SiO2 (100) [P41212]/KNdTe2 (10-14) interface by r²SCAN+rVV10 with HSE06 band edges (remark: 4f levels left out) → barrier height for holes going from SiO2 to KNdTe2 -3.43 eV, barrier height for electrons going from KNdTe2 to SiO2 2.54 eV